DFT results

hexagonal rhenium diboride (P63/mmc, #194); PBEsol; density of electronic states g(E) within roughly 0.4 eV on either side of the Fermi level: 0.228 states/eV per atom
Ga3AlAs4 (Cm, #8), Cd-for-Al substitution (Cd_Al) (site 1 of 2), 1 out of 4; LDA (remark: doubtful: it includes the strain energy of another functional's geometry); substitution energy E_sub: 1.48 eV
Ge2Si (C2/m, #12), biaxially strained by +0.5% in the (001) plane ({311} in cubic notation); PBEsol; unit-cell parameter a: 13.15 angstrom; cell length b: 3.986 angstrom; lattice constant c: 5.577 angstrom
BaGe5 (Imma, #74), (110) slab, 6.3 Å thick; rSCAN (remark: doubtful: it includes the strain energy of another functional's geometry); γ_surf: 0.55 J/m2
WAl4 (P1, #1); PBE; unit-cell parameter a: 5.242 angstrom; cell length b: 5.279 angstrom; lattice constant c: 9.292 angstrom
silica (SiO2) (P1, #1), N-for-O substitution (N_O) (site 6 of 8), 1 out of 16; PBEsol; substitution energy E_sub: 5.26 eV
HfNbSe4 (P2/m, #10), sheet, 1L; PBE+D3(BJ); ΔH_f: -0.92 eV atom⁻¹
thallium gallium telluride (TlGaTe2) (I4/mcm, #140), (100) slab, 8.4 Å thick; LDA (remark: doubtful: it includes the strain energy of another functional's geometry); γ_surf: 0.26 J/m2
Na2BrF (P4/mmm, #123), (110) slab, 5.6 Å thick; rSCAN; electron affinity χ: 1.85 eV
V3B4 (Immm, #71), (100) slab, 7.4 Å thick; PET-MAD-S 1.6 (machine-learned potential); γ_surf: 4.06 J/m2
tungsten phosphide (WP) (P-6m2, #187), (11-20) slab, 4.8 Å thick; LDA (remark: doubtful: it includes the strain energy of another functional's geometry); γ_surf: 2.62 J/m2
zinc-blende SiGe (F-43m, #216); PET-OMAD-S (machine-learned potential); VRH shear modulus G: 46.46 GPa; modulus of elasticity (Hill average): 115.9 GPa; mixing energy relative to Si and Ge in the Fd-3m structure: 11.05 meV/atom; Voigt-Reuss-Hill Poisson ratio ν_VRH: 0.248; longitudinal acoustic velocity (polycrystalline average): 5.928 km s⁻¹; speed of sound (shear waves, polycrystal): 3.432 km s⁻¹
NbMoS4 (Cm, #8), sheet, 1L; LDA; density of electronic states g(E) within roughly 0.2 eV on either side of the Fermi level: 0.502 states/eV per atom
B20 cobalt monosilicide (P213, #198), (001) slab, 13.2 Å thick; PBEsol; work function φ: 4.63 eV; vs expt.: CoSi (P213): work function = 4.87 eV (polycrystal)
Mg6AgIn (P4/mmm, #123), Au-for-Mg substitution (Au_Mg) (next to 4 In and 8 Mg), 1 out of 24; r2SCAN; density of electronic states g(E) within roughly 0.4 eV on either side of the Fermi level: 0.355 states/eV per atom
HgGeBrCl5, sheet; PBEsol (remark: doubtful); electron affinity χ: 4.95 eV